Computed values

compound & space group & method & remark & ratio of the largest to the smallest principal lattice thermal conductivity at room temperature in r2SCAN with a Hubbard U correction & lattice thermal conductivity along the least conductive direction at room temperature (r2SCAN+U) [W/(m·K)] & directionally averaged κ_L at room temperature (BTE, r2SCAN+U) [W/(m·K)] \\
\hline
Ni5O8 & Imm2, no. 44 & Boltzmann equation in r2SCAN+U & without scattering by spins & 1.7 & 8.57 & 10.69 \\